According to DFT-r2SCAN, B on As's site in zinc-blende InAs (F-43m) (charge -2) has a d_B–In (4 nearest In) of 2.28 Å.
According to CCSD(T)//ωB97X-D3(BJ), the dissociation of gaseous MoCl2(CO) into MoCl2 and CO (remark: not checked against measurements; a ground state's spin is unsure) has a BDE(0 K) of 0.97 eV.
According to optB88-vdW//r2SCAN+rVV10, tetrakis(tert-butoxo)hafnium adsorbed on a full inhibitor layer of butylphosphonic acid (bound by BuPO3H2 + OH* → PC4H10O3* + H2O; 3.3 per nm²) on amorphous HfO2 film surface with an areal OH density of 6.7/nm² (cell footprint 1.19 nm²) (remark: not checked against measurements; crowded by its periodic images; one patch of a glass that a learned potential made) has a molecular adsorption energy (negative if bound) of -1.40 eV.
At the DFT-PBEsol level, wurtzite AlN with Ca on 8.33% of the cation sites and Ti on 8.33% of the cation sites (stress-free, one quasi-random Al40Ca4Ti4N48 cell, single domain) (remark: not checked against measurements) shows a 33 component of the piezoelectric stress tensor e of 1.78 C/m2, a 31 component of the piezoelectric stress tensor e of -0.59 C/m2, a 15 component of the piezoelectric stress tensor e of -0.34 C/m2 and a piezoelectric modulus e31,f of a laterally clamped film of -1.35 C/m2.
According to DFT-PBEsol, S incorporated on the Co sublattice (SCo) in fluorite-type CoSi2 (remark: not checked against measurements) has a one third of the trace of the isotropic elastic dipole tensor, Tr(P)/3 (positive if the defect expands the lattice) of 10.7 eV.
At the r2SCAN-D4//ωB97X-D3(BJ) level, dissociative electron attachment to gas-phase GeCl3(OSiH3) producing GeCl3⁻ and SiH3O (remark: not checked against measurements) shows a thermodynamic threshold (T = 0 K) of 0.33 eV.
According to DD-PBE0 on HSE06 geometries, a C–C defect pair (CO–CO) in alpha-quartz O2Si (P3221) (charge +1, spin 1/2, about C1 symmetry, nucleus: O with 2 Si at 1.59 to 1.62 Å, 3.78 Å from the atom with the most spin) (remark: this charge is never the stable one) has an isotropic ¹⁷O HFCC of -14.8 MHz, a ¹⁷O anisotropic HFCC A_aniso (A∥ = A_iso + 2A_aniso) of -1.88 MHz, an eQV_zz/h at the ¹⁷O nucleus of -5.49 MHz and an atomic spin population (Voronoi partitioning) of 0.011 electrons.
At the RPBE on r2SCAN geometries level, Al incorporated on the vanadium sublattice (Al_{V}) in hexagonal NV (P-6m2) (element-rich limits at μ_i = μ_i(pure element) or where a vacancy formation energy reaches zero, other compounds neglected) (remark: not checked against measurements; a structure wasn't relaxed in its final electronic state) shows an E_sol(Al), V-rich, μ_Al = E_bulk(Al) of 2.29 eV and an E_sol(Al), N-rich, μ_Al = E_bulk(Al) of 0.35 eV.
According to rev-vdW-DF2, an antiparallel bilayer of MgCl2 on H-MoTe2 in AbA CbA stacking (sites lettered from the bottom, anions in capitals, strained to a common lattice) (remark: not checked against measurements) has a calculated bandgap energy of 1.06 eV.
According to optB88-vdW//rev-vdW-DF2, adsorbed cyclo-CH2CH2CH2CH2CH2 on the (10-15) surface of ruthenium (remark: the same calculation in rev-vdW-DF2 missed its lab check on binding energies) has a Gibbs free energy change on adsorption (harmonic) at 200 °C and 10 Pa of 0.41 eV, a Gibbs free energy change on adsorption (harmonic) at 300 °C and 10 Pa of 0.66 eV and a Gibbs free energy change on adsorption (harmonic) at 400 °C and 10 Pa of 0.91 eV.
According to RPBE//rev-vdW-DF2, the step Si3H8* + Cl* → SiH3SiH2SiH2* + HCl* on the Ni-terminated δ-Ni2Si(100) surface (axis setting b < a < c) (remark: an adsorbate has partly split; only an estimate, as no saddle converged) has an activation energy relative to the separately adsorbed reactants of 1.32 eV.
According to scalar-relativistic LDA, a pair of neutral Ti and Ni atoms in vacuum (ΔE = E_pair − ΣE_atom, lowest electronic state identified) (remark: not checked against measurements) has a pair interaction energy at an interatomic distance of 0.2 Å of 11303.4 eV, a pair interaction energy at an interatomic distance of 0.25 Å of 6870.0 eV, a pair interaction energy at an interatomic distance of 0.3 Å of 4400.3 eV, a pair interaction energy at an interatomic distance of 0.35 Å of 2971.3 eV, a pair interaction energy at an interatomic distance of 0.4 Å of 2101.0 eV and a pair interaction energy at an interatomic distance of 0.45 Å of 1526.9 eV.
According to PBE0-D3(BJ), gaseous YCp3(OH2) has a molecular dipole of 2.89 D, a HOMO level of -5.46 eV, a calculated HOMO-LUMO separation of 4.61 eV, a zero-point correction of 725.0 kJ mol⁻¹, a S°_298 of 555 J/(mol K) and a harmonic frequency of the strongest IR band of 406 cm⁻¹.
According to DFT-r2SCAN, a Zn atom (bonded to 4 O and 1 H; to 4 O without the defect; 1.84 Å from the defect) at an O vacancy holding one H (charge +1; as H on metal; the missing O was bonded to 1 In, 1 Ga and 2 Zn; nearest metals Ga at 1.9 Å, Zn at 2.0 Å, In at 2.1 Å, Zn at 2.6 Å and Ga at 3.5 Å) in amorphous InGaZnO4 generated with a cooling rate of 270 K/ps (remark: not checked against measurements; a learned potential made the glass; without the cell's charged background, about 0.2 eV higher per unit of positive charge; with the core hole its sign may differ) has an initial-state zinc 1s core-electron binding energy minus its mean value in the film without defects of 0.16 eV and an initial-state chemical shift of the Zn 1s XPS binding energy from the same atom's defect-free value of 0.27 eV.
At the rev-vdW-DF2 level, WF6(ads) on bare cubic-phase TaN(100), distorted (adsorbed without dissociation, 0.65/nm²) (remark: the same calculation in r2SCAN+rVV10 missed its lab check; the thin slab distorts; the surface is metastable, as it has a lower form; a bond of the surface opens) shows an adsorption energy, defined as E(adsorbate/surface) − E(surface) − E(free adsorbate) of -3.43 eV.
At the B3LYP-D4/C-PCM level, the second intermediate in the aqueous cleavage of the Si-N bond of Si(OSiH3)(NH2)2-NHSiH3 (a cluster model of silicon oxynitride) by H3PO4 (3 further explicit waters, etchant at 1 mol/L, associative path; at this point: adduct) shows an internuclear distance of the scissile Si–N bond to the leaving group of 1.717 Å.